PBE gives full-Heusler Co2FeAl (110) (8.0 Å thick film) a net moment of 1.18 μB per atom. SevenNet-0 (machine-learned potential) predicts that HfScB4 in No. 71 has a shear modulus (Hill average) of 91.02 GPa, a Young's modulus (Hill average) of 236.0 GPa, a highest zone-centre vibration of the computed cell of 652.4 cm⁻¹, an energy of mixing from HfB2 and ScB2 in the P6/mmm structure of -8.400 meV/atom, a Poisson's ratio (Hill average) of 0.296 and a longitudinal speed of sound in a polycrystal of 6.525 km/s. PBEsol gives a neutral native N interstitial (N_i) in β-silicon nitride (Si-rich environment, 28 atoms per supercell) a defect formation energy of 7.17 eV. LDA predicts that the neutral H interstitial (H_i) in ordered Si0.5Sn0.5 in No. 1 (32 atoms/cell) has a density of states within about 0.4 eV of the Fermi level of 0.133 states/eV per atom.